Computed values

| Compound | Symmetry | Functional | Energy of mixing ΔE_mix (reference states: NbAsP and TaAsP, both in space group C2/m) [meV atom⁻¹] |
|---|---|---|---|
| TaNbAs2P2 | P-1 | LC-ωPBE | -0.621 |